First-principles data

orthorhombic AlInZnO4 (Cmcm, No. 63) by HSE06, of the electrons alone, at long wavelengths → birefringence Δn 0.032, refractive index 1.870
palmierite-type Nb2Ba3O8 by r²SCAN, of the electrons alone, at long wavelengths → birefringence Δn 0.031, refractive index 1.887
BaTa2O6 (Pmma) by r²SCAN, of the electrons alone, at long wavelengths → birefringence Δn 0.214, refractive index 2.152
monoclinic TaNdO4 (C2/c, No. 15) by r²SCAN, of the electrons alone, at long wavelengths → birefringence Δn 0.105, refractive index 2.071
triclinic HfY2O5 (P-1, No. 2) by r²SCAN, of the electrons alone, at long wavelengths → birefringence Δn 0.031, refractive index 2.005
LuScAl2O6 (Pmn21) by HSE06, of the electrons alone, at long wavelengths → birefringence Δn 0.038, refractive index 1.946
fergusonite NbLaO4 (C2/c, No. 15) by r²SCAN, of the electrons alone, at long wavelengths → birefringence Δn 0.092, refractive index 2.100 [experimental value: refractive index = 2.087 (at 589 nm, least principal value)]
orthorhombic GaGdO3 (Pnma, No. 62) by HSE06, of the electrons alone, at long wavelengths → birefringence Δn 0.028, refractive index 2.042